Computed values

CoPtNiSi₃ (Pmm2) was studied in r2SCAN, where its longest Si–X distance (X = first-shell neighbor) equals 2.990 Å.

GdY₃Cu₂O₈ (Amm2) (ε_[010] = -2%, uniaxial) was studied in r2SCAN, where its computed bandgap equals 0.25 eV.

Within r2SCAN, Fe₉Al₃O₂ (P3̄m1) is found to have a N(E) within ~0.4 eV of EF of 0.651 states/eV per atom, a spin polarization near EF of -46.25 % and a maximum local spin moment of 2.578 μ_B.

Within PBEsol, CaZnO₂ (Pmmn) (biaxially strained by +1.2% in the (001) plane) is found to have an electron effective mass of 0.30 m_0.

Within HSE06, FePt₂Pd (Pmmm) is found to have a computed bandgap of 0.00 eV.

Within MACE-MPA-0 (machine-learned potential), Ni₈AuCoSn₂ (P3m1) is found to have a lowest optical phonon frequency at Γ (imaginary shown as negative) of 43.12 cm-1.

Within r2SCAN+rVV10, PbHg₂S₂Se (C2) (keeping the CdHg₂S₂Se lattice) is found to have an average nearest-neighbor distance of 2.525 Å and a mean distance d_avg of the 4 nearest atoms from the Pb site of 2.848 Å.

Within PET-OMAD-S (machine-learned potential), Sc2Al (P63/mmc) (-0.5% biaxial strain in the (10-10) plane) is found to have a V/N of 20.5 Å³ per atom.